Zr₂PdGa₃ in P6₃/mmc, No. 194 was studied in r²SCAN, where its net spin moment equals 0.27 μ_B/atom.